Task: estimate the PBEsol ΔSCF on r2SCAN+rVV10 geometries result for a surface Si atom (bonded to 4 N, and to N of the adsorbate; 1.5 Å below the adsorbate-free surface's top heavy atom) beside intact adsorbed pyridine on a-Si₃N₄ whose surface holds 4.3 F and 4.3 NH per nm² (surface coverage 0.86 nm⁻²) (remark: its lab check passed, but had no case like this; one small patch, and a learned potential made the glass; the surface is metastable, as it has a lower form).
Answer: Si 2p3/2 core ionization energy (relative to the vacuum level of the surface with no adsorbate, calibrated using one experimental peak) 106.97 eV and Si 2p3/2 binding energy shift relative to the substrate peak 0.11 eV

Q: What does HSE06 ΔSCF on r2SCAN+rVV10 geometries give for a surface Si atom (bonded to F and Si, and to O and Ru of the adsorbate; 0.8 Å below the adsorbate-free surface's top heavy atom) beside reacted RuO4 (split into O2Ru (on Si) and 2 × O (on Si)) on Si(100)-(2×1) with two F atoms per dimer, one at each end (surface coverage 0.85 nm⁻²) (remark: its lab check passed, but had no case like this; other products may be lower)?
A: The Si 2p3/2 core ionization energy (relative to the vacuum level of the surface with no adsorbate, calibrated using one experimental peak) is 107.83 eV and the Si 2p3/2 binding energy shift relative to the substrate peak is 2.11 eV.